{"compound": "Al4P2AsSb", "space_group": "R3m", "system": "at 4 GPa", "method": "hybrid DFT (HSE06)", "calculated energy band gap [eV]": 0.6}